Computed values

Q: What does RPBE give for CoAl (space group Pm-3m, cubic) (in shear on (123) along [-1-11], other stresses relaxed) (remark: not checked against measurements)?
A: The shear strain (engineering) at peak stress is 35 %.

Task: estimate the RPBE result for NbC (space group Fm-3m, cubic) (in shear on (110) along [1-10], other stresses relaxed) (remark: not checked against measurements; in r2SCAN an instability sets in before the peak).
Answer: shear strain (engineering) at peak stress 21 %

Task: estimate the PBEsol result for NbSi2 (space group P6222) (C40 structure, in shear on (11-20) along [0001], other stresses relaxed) (remark: not checked against measurements; in r2SCAN an instability sets in before the peak).
Answer: shear strain (engineering) at peak stress 21 %

Q: What does PBEsol give for CuAl2 (space group I4/mcm, tetragonal) (C16 structure, in shear on (011) along [11-1], other stresses relaxed) (remark: not checked against measurements)?
A: The shear strain (engineering) at peak stress is 22.8 %.

Q: What does RPBE give for Hf (space group P63/mmc, hexagonal) (in shear on (0001) along [2-1-10], other stresses relaxed) (remark: not checked against measurements)?
A: The shear strain (engineering) at peak stress is 17.5 %.